DFT results

Compound	Case	Functional	Remark	Ionisation energy (face with the higher vacuum level) [eV]	Ionisation energy (face with the lower vacuum level) [eV]	Electron affinity (face with the higher vacuum level) [eV]	Electron affinity (face with the lower vacuum level) [eV]	Calculated band gap (counting any surface states) [eV]
free-standing (100) slab of antipolar orthorhombic (Pbca) Hf0.5Zr0.5O2 with 5 cation layers	orientation given in the axes of a 10.0 × 5.2 × 5.1 Å cell, Hf planes alternating with Zr planes, both faces clean	HSE06 on r2SCAN+rVV10 geometries	not checked against measurements; the k-mesh can miss a band edge	8.19	7.90	3.16	2.87	5.03